Calculations on a F-for-O substitution (FO) in HfO2 (hafnium oxide) [Pca2_1] (at the O site with 3 Hf neighbors (average distance 2.10 Å), spin moment 1 μB in the 0 charge state and 0 μB in the -1 charge state, with the 0 charge state in a metastable structure) with r²SCAN (remark: one charge is never the lowest (negative U); such values missed their lab check) yield a relaxation energy (charge 0, from the geometry of charge -1) of 1.27 eV, a Huang Rhys factor (charge 0, from the geometry of charge -1) of 57, an effective phonon energy (charge 0, along the 0/-1 configuration coordinate) of 18 meV, an effective phonon energy (charge -1, along the 0/-1 configuration coordinate) of 20 meV and an emission width at 0 K (hole capture at charge -1) of 0.47 eV.